* (001) cubic cesium tetrahydridoborate surface [F-43m], 3.6 Å slab: LDA (remark: doubtful: it includes the strain energy of another functional's geometry) surface energy 0.15 J/m2
* (010) orthorhombic CdMg2S3 surface [Fdd2], 18.1 Å slab: PET-OMAD-S (machine-learned potential) surface energy 0.52 J/m2